Simulation summary

HSE06 + transition-state theory with a kT/h prefactor gives an O dangling bond (backed by one Ge) near the interface of GeO2 on Ge(110) (1.8 Å into the amorphous GeO2 from interface 1, total charge 0, reaction: O-H → bare O + H in a nearby bond) (remark: one path at one site in one model; the atom ends bonded to another, not bare; not checked against measurements) a log10 of the reverse-reaction rate per second with zero-point vibrational energy correction, 125 °C of 2.8 and a log10 of the reverse-reaction rate per second with zero-point vibrational energy correction, 400 °C of 7.2.

rev-vdW-DF2 gives the elementary step CF3CO* + * → CF2CO* + F* on Rh(100) (remark: not checked against measurements) an energy change of the surface reaction, each species adsorbed on its own of -0.02 eV.